Sc3Tl2InSe6 (C2/m); r2SCAN meta-GGA; average distance from the Se site to its first coordination shell: 2.865 Å
monoclinic LaSe2 (C2/m); HSE06 hybrid DFT; average distance from the Se site to its first coordination shell: 2.904 Å
monoclinic NaSe2F2 (C2/m); r2SCAN meta-GGA; average distance from the Se site to its first coordination shell: 2.154 Å
Sc2Se3 (Pnma); HSE06 hybrid DFT (remark: doubtful: the result may have an error that comes from the set-up or the analysis); average distance from the Se site to its first coordination shell: 2.822 Å
monoclinic ZnMoSe4 (P2/c); DFT (PBEsol); average distance from the Se site to its first coordination shell: 2.499 Å
monoclinic Se (C2/m); r2SCAN+D3(BJ); average distance from the Se site to its first coordination shell: 2.159 Å
monoclinic LuSe2 (C2/m); r2SCAN meta-GGA; average distance from the Se site to its first coordination shell: 2.751 Å
monoclinic BeZnCd4Se6 (Cm); r2SCAN meta-GGA; average distance from the Se site to its first coordination shell: 2.518 Å
monoclinic ordered KTe0.5Se1.5 (Cc); DFT (PBEsol); average distance from the Se site to its first coordination shell: 2.548 Å
Sc2GeSe4 (C2/m); DFT (PBEsol); average distance from the Se site to its first coordination shell: 2.729 Å